Computed values

ωB97M-V//PBE0-D3(BJ) predicts that the gas-phase reaction GeHBr3 → GeBr3 + H has a bond dissociation enthalpy at 298 K of 310.8 kJ/mol, a Gibbs energy of reaction at 298 K and 1 bar of 275 kJ/mol, a Gibbs energy of reaction at 500 K and 1 bar of 250 kJ/mol and a Gibbs energy of reaction at 700 K and 1 bar of 225 kJ/mol.

ωB97M-V//PBE0-D3(BJ) gives the gas-phase reaction WCl3(NH2)3 → WCl3(NH2)2 + NH2 (remark: not checked against measurements) a bond dissociation enthalpy at 298 K of 195.6 kJ/mol, a Gibbs energy of reaction at 298 K and 1 bar of 143 kJ/mol, a Gibbs energy of reaction at 500 K and 1 bar of 108 kJ/mol and a Gibbs energy of reaction at 700 K and 1 bar of 73 kJ/mol.